Computed values

We ran r2SCAN+rVV10 on a bilayer of MoSiGeN4 (N-Ge-N-Mo-N-Si-N from the bottom) on MoSiGeN4 (N-Si-N-Mo-N-Ge-N from the bottom) with its upper layer shifted 1/6 of the cell's long diagonal from AbBcBbA AbBcBbA stacking (sites lettered from the bottom, anions in capitals, AbBcBbA BcCaCcB is at 1/3) (remark: not checked against measurements) and found that its energy relative to AbBcBbA BcCaCcB stacking is 44.56 meV per unit cell, its interlayer spacing between the facing atomic planes is 3.126 Å and its electrostatic potential step (vacuum above minus below) is 18.0 mV.